Computed values

compound	space group	method	shear modulus [GPa]	Young's modulus [GPa]	Poisson ratio	density [g/cm³]	hydrostatic bulk modulus [GPa]	universal anisotropy index
Ba2RhIrSi2	P-4m2	r2SCAN+rVV10	23.7	58.4	0.23	6.28	26.6	6.1
PdSnSe3	C2/m	r2SCAN+rVV10	12.6	32.9	0.30	5.80	23.5	3.3
Ag1 Sn1 Tm1	No. 189	DFT-r2SCAN	44.3	113	0.27	9.61	82.8	0.22
Ag8 Ga2 Mg1	No. 12	DFT-r2SCAN	25.5	70.1	0.38	9.08	93.7	2.9